DD-RSH-CAM run on magnesium silver fluoride (MgAgF₃) in R-3 finished: calculated lowest direct bandgap = 7.585 eV
HSE06+D3(BJ) run on WMo₃SSe₇ in P3m1, at 6 gigapascals finished: calculated lowest direct bandgap = 1.612 eV
DD-PBE0 run on ordered Hf₀.₂₅Zr₀.₇₅I₂ in R3m finished: calculated lowest direct bandgap = 0.891 eV
evGW0@r2SCAN run on lithium magnesium zinc hydride (Li₂MgZnH₆) in R3, at 6 gigapascals finished: calculated lowest direct bandgap = 5.381 eV
N12 run on CsRbLu2O4 in P-6m2 finished: calculated lowest direct bandgap = 3.320 eV
PBEsol run on stannite Cu₂ZnSiS₄ finished: calculated lowest direct bandgap = 1.233 eV [measured: Cu2ZnSiS4 (wurtz-stannite, Pmn21): smallest direct gap 3.39 eV (single crystal, E perpendicular to c, extrapolated to 0 K, piezoreflectance)]
EV93 run on bct Si in I4/mmm, +1.5% strain along [001], no Poisson relaxation finished: calculated lowest direct bandgap = 0.529 eV [measured: unstrained Si (Fd-3m): smallest direct gap 3.43 eV (0 K, at zone centre)]
AM05 run on AgBiOTe in P4/nmm, +2.25% shear strain between [001] and [110] (remark: doubtful: the gap is so narrow that the bands may be crossed or inverted) finished: calculated lowest direct bandgap = 0.423 eV
DD-RSH-CAM run on CuAgAl₂C₂O₂Cl₈ in P1, -1.5% [010] uniaxial strain finished: calculated lowest direct bandgap = 8.373 eV
HLE17 run on AsCl₂Br in P1, at 2 gigapascals finished: calculated lowest direct bandgap = 2.859 eV
HSE06 run on beryllium mercury sulfide (BeHg₃S₄) in I-42m, +1% biaxial strain parallel to (001), zero out-of-plane strain finished: calculated lowest direct bandgap = 1.343 eV, ⟨σ_∥⟩ (tension positive) = 1.408 GPa
HSE06 run on Sc3Y2GaN6 in P-6m2 finished: calculated lowest direct bandgap = 2.371 eV
optB88-vdW run on Al3AsSb2 in P-4m2 finished: calculated lowest direct bandgap = 0.822 eV
WC run on Cd₂Zn₂Se₃Te in Pm finished: calculated lowest direct bandgap = 0.541 eV
PBEsol+D3(BJ) run on Au2ZnSiS2Te2 in C2 finished: calculated lowest direct bandgap = 1.271 eV
HSE06 run on AuCuHgSiS4 in I-4 finished: calculated lowest direct bandgap = 1.204 eV